When Cu(O2)F2 (C2/m) is calculated with r²SCAN+rVV10, the hole mass (along a) is 5.3 m_e and the hole mass (along b) is 19 m_e.
We ran DFT-r2SCAN on Rb4PuO5 (I4/m) and found that its hole mass (along c) is 17 m_e.
We ran r²SCAN+U+rVV10 on Mn(SO4)2 (P-1) and found that its hole mass (at 8° from [101]) is 3.6 m_e, its hole mass (at 17° from the normal to the ac plane) is 4.6 m_e and its hole mass (at 9° from [11−1]) is 21 m_e.
We ran r²SCAN+U+rVV10 on TlFe<sub>2</sub>AuCl<sub>8</sub> (#2) and found that its hole mass (at 20° from the normal to the ac plane) is 7.7 m_e, its hole mass (at 8° from [101]) is 14 m_e and its hole mass (at 25° from [10−1]) is 28 m_e.